PBEsol gives a neutral Ni vacancy (site 4 of 4) in Fe4CoPdNi2 (space group Pm) (48-atom cell, from the pure elements) a defect formation enthalpy ΔH_f of 1.65 eV.

MACE-MPA-0 (machine-learned potential) gives a neutral Al-on-As antisite in In2Al2AsSb3 (space group P1) (32-atom cell, from the pure elements) a defect formation enthalpy ΔH_f of 1.55 eV.

r2SCAN predicts that neutral antisite Ga on the Au sublattice (GaAu) (site 1 of 3) in tetragonal ordered SrAu2Ga1.5Al0.5 (space group P-4m2) (30-atom cell, μ_i = μ_i(pure element)) has a defect formation enthalpy ΔH_f of 0.23 eV.

HSE06 gives a neutral Sb vacancy in Rh4Sn3Sb (space group Pm) (32-atom cell, from the pure elements) (remark: doubtful: it includes the strain energy of another functional's geometry) a defect formation enthalpy ΔH_f of 4.19 eV.

LDA predicts that neutral antisite W on the Se sublattice (WSe) (site 2 of 2) in hexagonal NbW3S4Se4 (space group P-6m2) (36-atom cell, μ_i = μ_i(pure element)) (remark: doubtful: it includes the strain energy of another functional's geometry) has a defect formation enthalpy ΔH_f of 4.64 eV.

PBEsol predicts that the neutral F interstitial (F(i)) in trigonal Cd6STe5 (space group P3m1) (36-atom cell, μ_i = μ_i(pure element)) has a defect formation enthalpy ΔH_f of -1.94 eV.

HSE06 gives neutral antisite W on the Nb sublattice (WNb) in tetragonal NbW3 (space group P42/mmc) (32-atom simulation cell, Nb-rich chemical potentials) (remark: doubtful: it includes the strain energy of another functional's geometry) a defect formation enthalpy ΔH_f of 0.06 eV.

PBEsol predicts that neutral antisite Sn on the vanadium sublattice (Sn(V)) in tetragonal V2FeNiSn2 (space group I-42d) (24-atom cell, μ_i = μ_i(pure element)) has a defect formation enthalpy ΔH_f of 0.99 eV.